Computed values

With r2SCAN, we obtain for Pt substituting for Au (site 3 of 4) in PdAu9Ag2 [P4/mmm] (1 in 36) a substitution energy of 0.12 eV.
With r²SCAN+rVV10, we obtain for Sn_{Sc} (site 4 of 4) in monoclinic YSc4AlN6 [Pm] (substitution level 1/16) (remark: doubtful: it includes the strain energy of another functional's geometry) a substitution energy of 5.15 eV.
With PET-OMat-S (machine-learned potential), we obtain for Al substituting for Fe (site 2 of 2) in MnFe6Ge [P-6m2] (1 in 18) a substitution energy of -0.46 eV.
Calculations on Ta substituting for Nb in NbMo4 [I4/m] (1 in 5) with PBEsol yield a substitution energy of -0.15 eV.
With PET-OMat-S (machine-learned potential), we obtain for Si_{Ge} in orthorhombic Hf3Ru4Ge [Pmmm] (substitution level 1/4) a substitution energy of -0.47 eV.
With HSE06, we obtain for Pd_{Be} in wurtzite-derived beryllium silicon nitride (substitution level 1/8) a substitution energy of 6.66 eV.
With optB88-vdW, we obtain for Pb_{Ti} (site 2 of 2) in Th2S3-type dititanium trioxide (substitution level 1/16) (remark: doubtful: it includes the strain energy of another functional's geometry) a substitution energy of 7.90 eV.
With optB88-vdW, we obtain for Sn substituting for Au in Au [Im-3m] (1 in 54) (remark: doubtful: it includes the strain energy of another functional's geometry) a substitution energy of 0.45 eV.
With PET-MAD-S 1.6+D3(BJ) (machine-learned potential), we obtain for N_{P} in orthorhombic IrPTe [Pbca] (substitution level 1/8) a substitution energy of 3.63 eV.
Calculations on Ti_{Zr} (site 1 of 2) in monoclinic Zr3Ir2NiZnAl2 [Cm] (substitution level 1/9) with PET-OMAD-S (machine-learned potential) yield a substitution energy of 0.42 eV.
Calculations on In_{Cd} in tetragonal Ba2Cd [I4/mmm] (substitution level 1/9) with PET-OMat-S (machine-learned potential) yield a substitution energy of -0.27 eV.
Calculations on As_{W} in monoclinic zinc tungsten oxide (substitution level 1/4) with HSE06 (remark: doubtful: it includes the strain energy of another functional's geometry) yield a substitution energy of 6.50 eV.
With HSE06, we obtain for Ge substituting for Al (site 2 of 3) in ScGa3Al3N7 [Cm] (1 in 9) a substitution energy of 4.40 eV.
With r²SCAN+D3(BJ)-ATM, we obtain for S substituting for Se (next to 3 Ba, 2 Ca and 1 Sr) in Ba2SrCaSe4 [P2/m] (1 in 24) (remark: doubtful: it includes the strain energy of another functional's geometry) a substitution energy of -0.19 eV.
Calculations on P_{Se} (next to 6 Sn) in trigonal Sn2GeSeTe2 [P3m1] (substitution level 1/6) with r²SCAN+SOC (remark: doubtful: it includes the strain energy of another functional's geometry) yield a substitution energy of 1.10 eV.
Calculations on O_{B} in hexagonal Pt3B [P6_322] (substitution level 1/6) with MACE-MPA-0 (machine-learned potential) yield a substitution energy of 1.66 eV.
With optB86b-vdW, we obtain for Sc_{Ti} in NiAs-type titanium(II) selenide (substitution level 1/18) (remark: doubtful: it includes the strain energy of another functional's geometry) a substitution energy of -0.79 eV.
Calculations on Mn_{Cr} in monoclinic CrHfCN [Cm] (substitution level 1/8) with r²SCAN+rVV10 (remark: doubtful: it includes the strain energy of another functional's geometry) yield a substitution energy of 0.71 eV.
Calculations on In_{Fe} in cubic FeCo2Ga [Fm-3m] (substitution level 1/8) with PBEsol yield a substitution energy of 1.20 eV.
With HSE06, we obtain for Ti_{Y} in rhombohedral Y2C3N6 [R-3c] (substitution level 1/8) (remark: doubtful: it includes the strain energy of another functional's geometry) a substitution energy of 2.44 eV.
With HSE06, we obtain for Zn_{Fe} in tetragonal Zr3Fe [P4/mmm] (substitution level 1/8) (remark: doubtful: it includes the strain energy of another functional's geometry) a substitution energy of -0.96 eV.
With AM05, we obtain for Sb_{Ge} in tetragonal Au3Cu2Ge [P4/mmm] (substitution level 1/4) (remark: doubtful: it includes the strain energy of another functional's geometry) a substitution energy of 0.15 eV.
Calculations on Cd_{Sn} (6-fold site) in rhombohedral CaSn2 [R-3m] (substitution level 1/16) with HSE06 yield a substitution energy of 0.21 eV.
Calculations on Pd_{Cu} in tetragonal RuIrCuAl [P4mm] (substitution level 1/8) with vdW-DF-cx (remark: doubtful: it includes the strain energy of another functional's geometry) yield a substitution energy of -0.65 eV.
Calculations on Re_{Mn} in tetragonal MnAg3Se4 [I-42m] (substitution level 1/4) with r2SCAN yield a substitution energy of 0.49 eV.
With LDA, we obtain for P substituting for C in Al4CO4 [Cmc21] (1 in 6) (remark: doubtful: it includes the strain energy of another functional's geometry) a substitution energy of 2.31 eV.
With HSE06, we obtain for Lu substituting for Sc in Sc2IrNi3 [R-3m] (1 in 8) a substitution energy of 0.12 eV.
With PBEsol, we obtain for Ru_{W} in hexagonal WRh3 [P6_3/mmc] (substitution level 1/6) a substitution energy of 1.52 eV.
Calculations on Au substituting for Sn in 4H-SnS2 [P63mc] (1 in 18) with PBEsol (remark: doubtful: it includes the strain energy of another functional's geometry) yield a substitution energy of 1.64 eV.
With PET-OMat-S (machine-learned potential), we obtain for Pt_{Ni} in cubic Cr3Ni [Pm-3n] (substitution level 1/8) a substitution energy of -0.17 eV.
Calculations on Ni_{Ge} in trigonal Mg3CuAl3Ge2 [P31m] (substitution level 1/6) with HSE06 yield a substitution energy of -0.39 eV.
With PBEsol, we obtain for Ni_{Si} in tetragonal cadmium silicon diphosphide [I-42d] (substitution level 1/8) a substitution energy of 1.73 eV.